First-principles data

According to r2SCAN+rVV10, the reaction Si-N + CH3OH → Si-OCH3 + H-N of one molecule with one Si-N bond in amorphous Si$_{36}$N$_{22}$C$_{28}$H$_{54}$ (SiCN:H, [H] = 39 at.%) (at one 1.72 Å bond picked as typical, with the attacked Si bonded to 2 N and 2 C, and the leaving N to 3 Si at angles of 113° and 121° to the bond, before the molecule comes) (remark: the glass is a bond-switching model) has a Bader charge on the attacked Si atom of 2.95 e and a partial charge (Bader) on the leaving N of -2.33 e.

According to r2SCAN+rVV10, the reaction Si-Si + NH3 → Si-NH2 + H-Si of one molecule with one Si-Si bond in non-crystalline SiOₓ of composition x = 1.5 (Si$_{44}$O$_{66}$ cell) (at one 2.42 Å bond picked for a low transition state, with the attacked Si bonded to 2 O and 2 Si, and the leaving Si to 2 O and 2 Si at angles of 102°, 111° and 117° to the bond, at the transition state) (remark: the glass is a bond-switching model) has a Bader charge on the attacked Si atom of 2.10 e, a partial charge (Bader) on the leaving Si of 1.53 e, a net Bader charge on the reacting molecule's N of -1.53 e and a Bader charge on the transferred H atom of 0.33 e.

According to r2SCAN+rVV10, the reaction Si-OH + H2 → Si-H + H2O of one molecule with one Si-OH bond in amorphous SiO$_2$ with one OH group per six Si atoms (Si$_{36}$O$_{75}$H$_6$ model) (at one 1.62 Å bond picked as typical, with the attacked Si bonded to 4 O, and the leaving O to 1 H and 1 Si at an angle of 124° to the bond, at the transition state) (remark: the glass is a bond-switching model) has a Bader charge on the attacked Si atom of 3.21 e, a partial charge (Bader) on the leaving O of -1.36 e, a Bader charge of the molecule's attacking hydrogen of -0.56 e and a Bader charge on the transferred H atom of 0.53 e.

According to r2SCAN+rVV10, the reaction Si-N + HF → Si-F + H-N of one molecule with one Si-N bond in SiOCN (amorphous, 11 at% H, model formula Si$_{40}$O$_{40}$N$_{18}$C$_{10}$H$_{14}$) (at one 1.73 Å bond picked for a low transition state, with the attacked Si bonded to 3 O and 1 N, and the leaving N to 1 H and 2 Si at angles of 116° and 116° to the bond, in the product) (remark: the glass is a bond-switching model) has a Bader charge on the attacked Si atom of 3.27 e, a partial charge (Bader) on the leaving N of -1.64 e, a net Bader charge on the reacting molecule's F of -0.86 e and a Bader charge on the transferred H atom of 0.44 e.

At the r2SCAN+rVV10 level, the reaction Si-N + H2O → Si-OH + H-N of one molecule with one Si-N bond in silicon-rich hydrogenated amorphous silicon nitride (SiN:H) with 13% H (modelled as Si52N56H16) (at one 1.73 Å bond picked as typical, with the attacked Si bonded to 1 H, 2 N and 1 Si, and the leaving N to 3 Si at angles of 108° and 127° to the bond, before the molecule comes) (remark: the glass is a bond-switching model) shows a Bader charge on the attacked Si atom of 1.97 e and a partial charge (Bader) on the leaving N of -2.33 e.

According to r2SCAN+rVV10, the reaction Si-O + H2O → Si-OH + H-O of one molecule with one Si-O bond in densified vitreous SiO$_2$ (transition state of the reaction at one 1.65 Å bond chosen for a low-energy saddle point, where the Si under attack has 4 O neighbours and the leaving O has 2 Si, its other bond lying at 123° to this one) (remark: the glass is a bond-switching model) has a Bader charge on the attacked Si atom of 3.27 e, a partial charge (Bader) on the leaving O of -1.55 e, a net Bader charge on the reacting molecule's O of -1.40 e and a Bader charge on the transferred H atom of 0.68 e.

According to r2SCAN+rVV10, the reaction Si-O + HF → Si-F + H-O of one molecule with one Si-O bond in organosilicate glass (SiCOH) with CH2 as a quarter of its bridges (modelled as Si32C16O48H32) (at one 1.63 Å bond picked for a low transition state, with the attacked Si bonded to 3 O and 1 C, and the leaving O to 2 Si at an angle of 138° to the bond, in the product) (remark: the glass is a bond-switching model) has a Bader charge on the attacked Si atom of 3.15 e, a partial charge (Bader) on the leaving O of -1.48 e, a net Bader charge on the reacting molecule's F of -0.85 e and a Bader charge on the transferred H atom of 0.66 e.

According to r2SCAN+rVV10, the reaction Si-CH3 + H2S → Si-SH + CH4 of one molecule with one Si-CH3 bond in organosilicate glass (SiCOH) with two methyl groups to three Si (modelled as Si27C18O45H54) (at one 1.84 Å bond picked as typical, with the attacked Si bonded to 3 O and 1 C, and the leaving C to 3 H and 1 Si at angles of 111°, 111° and 111° to the bond, with the molecule beside it, before it reacts) (remark: the glass is a bond-switching model) has a Bader charge on the attacked Si atom of 3.16 e, a partial charge (Bader) on the leaving C of -0.77 e, a net Bader charge on the reacting molecule's S of 0.10 e and a Bader charge on the transferred H atom of -0.04 e.

According to r2SCAN+rVV10, the reaction Si-C + H2O → Si-OH + H-C of one molecule with one Si-C bond in SiBCN (amorphous, 8 at% H, model formula Si$_{28}$B$_{24}$N$_{54}$C$_8$H$_{10}$) (unreacted molecule next to one representative bond, d(Si–C) = 1.9 Å, attacked Si bound to 2 N + 2 C, leaving C to 2 B + 2 Si, angles to the bond at C = 95°, 115°, 130°) (remark: the glass is a bond-switching model) has a Bader charge on the attacked Si atom of 2.89 e, a partial charge (Bader) on the leaving C of -2.62 e, a net Bader charge on the reacting molecule's O of -1.29 e and a Bader charge on the transferred H atom of 0.62 e.

According to r2SCAN+rVV10, the reaction Si-O + H2O → Si-OH + H-O of one molecule with one Si-O bond in BPSG (Si$_{28}$B$_6$P$_4$O$_{75}$ model, Si:B:P = 14:3:2) (unreacted molecule beside one Si–O bond (1.62 Å, chosen for a low saddle-point energy), Si under attack 4-fold coordinated by O, leaving O 2-fold by Si at 133° to the bond) (remark: the glass is a bond-switching model) has a Bader charge on the attacked Si atom of 3.28 e, a partial charge (Bader) on the leaving O of -1.62 e, a net Bader charge on the reacting molecule's O of -1.41 e and a Bader charge on the transferred H atom of 0.70 e.

According to r2SCAN+rVV10, the reaction Si-O + HBr → Si-Br + H-O of one molecule with one Si-O bond in amorphous Si$_2$N$_2$O network (at one 1.6 Å bond picked as typical, with the attacked Si bonded to 3 O and 1 N, and the leaving O to 2 Si at an angle of 145° to the bond, before the molecule comes) (remark: a learned potential made the glass) has a Bader charge on the attacked Si atom of 3.23 e and a partial charge (Bader) on the leaving O of -1.65 e.

According to r2SCAN+rVV10, the reaction Si-O + NH3 → Si-NH2 + H-O of one molecule with one Si-O bond in amorphous Al$_2$SiO$_5$ network (at one 1.57 Å bond picked for a low transition state, with the attacked Si bonded to 4 O, and the leaving O to 1 Si and 1 Al at an angle of 147° to the bond, in the product) (remark: a learned potential made the glass; other bonds change too; the attacked bond doesn't fully break) has a Bader charge on the attacked Si atom of 3.22 e, a partial charge (Bader) on the leaving O of -1.54 e, a net Bader charge on the reacting molecule's N of -1.58 e and a Bader charge on the transferred H atom of 0.67 e.

At the r2SCAN+rVV10 level, the reaction Si-Si + H2O → Si-OH + H-Si of one molecule with one Si-Si bond in hydrogenated a-SiC containing 42 atom % H (Si$_{40}$C$_{44}$H$_{60}$ supercell) (at one 2.39 Å bond picked for a low transition state, with the attacked Si bonded to 2 C and 2 Si, and the leaving Si to 1 H, 2 C and 1 Si at angles of 98°, 116° and 116° to the bond, before the molecule comes) (remark: the glass is a bond-switching model) shows a Bader charge on the attacked Si atom of 1.65 e and a partial charge (Bader) on the leaving Si of 2.00 e.

According to r2SCAN+rVV10, the reaction Si-O + HCl → Si-Cl + H-O of one molecule with one Si-O bond in phosphosilicate glass with one P to eight Si (modelled as Si32P4O74) (at one 1.63 Å bond picked for a low transition state, with the attacked Si bonded to 4 O, and the leaving O to 2 Si at an angle of 137° to the bond, before the molecule comes) (remark: the glass is a bond-switching model) has a Bader charge on the attacked Si atom of 3.27 e and a partial charge (Bader) on the leaving O of -1.63 e.

According to r2SCAN+rVV10, the reaction Si-O + H2 → Si-H + H-O of one molecule with one Si-O bond in organosilicate glass (SiCOH) with one methyl group to each Si (modelled as Si22C22O33H66) (at one 1.63 Å bond picked as typical, with the attacked Si bonded to 3 O and 1 C, and the leaving O to 2 Si at an angle of 133° to the bond, with the molecule beside it, before it reacts) (remark: the glass is a bond-switching model) has a Bader charge on the attacked Si atom of 3.15 e, a partial charge (Bader) on the leaving O of -1.64 e, a Bader charge of the molecule's attacking hydrogen of -0.02 e and a Bader charge on the transferred H atom of 0.02 e.

At the r2SCAN+rVV10 level, the reaction Si-C + HF → Si-F + H-C of one molecule with one Si-C bond in hydrogen-free a-SiOC containing 9 at.% carbon (Si$_{42}$C$_{10}$O$_{64}$ cell) (at one 1.89 Å bond picked as typical, with the attacked Si bonded to 2 O and 2 C, and the leaving C to 4 Si at angles of 84°, 103° and 112° to the bond, with the molecule beside it, before it reacts) (remark: the glass is a bond-switching model) shows a Bader charge on the attacked Si atom of 3.02 e, a partial charge (Bader) on the leaving C of -2.69 e, a net Bader charge on the reacting molecule's F of -0.78 e and a Bader charge on the transferred H atom of 0.74 e.